DFT results

An In atom (neighbours O at 2.05, 2.15, 2.16, 2.26, 2.26 and 2.29 Å; nearest metal Ga at 3.04 Å; 4.52 Å from the defect) at an O vacancy (charge +1; the missing O was bonded to 1 In, 1 Ga and 1 Zn; nearest metals Ga at 1.8 Å, In at 2.1 Å, Zn at 2.7 Å, Zn at 3.0 Å and Ga at 3.4 Å) in amorphous InGaZnO4 was studied in r²SCAN (remark: a learned potential made the glass; this form is never the stable one in HSE06), where its net s spin on the atom (in its PAW sphere) equals 0.002 electrons, its net p spin on the atom (in its PAW sphere) equals 0.000 electrons and its net d spin on the atom (in its PAW sphere) equals 0.000 electrons.
An O atom (neighbours Ga at 1.83 Å (which has 3 O), Zn at 1.88 Å (5 O), In at 2.25 Å (6 O); 2.89 Å from the defect) at an O vacancy (charge +1; the missing O was bonded to 2 Ga and 1 Zn; nearest metals Ga at 1.7 Å, Ga at 1.7 Å, Zn at 2.6 Å, Ga at 3.3 Å and Zn at 3.5 Å) in amorphous In-Ga-Zn oxide (In:Ga:Zn = 1:3:2) was studied in LAK on r2SCAN geometries (remark: a learned potential made the glass; this form is never the stable one in HSE06), where its net s spin on the atom (in its PAW sphere) equals 0.004 electrons and its net p spin on the atom (in its PAW sphere) equals 0.051 electrons.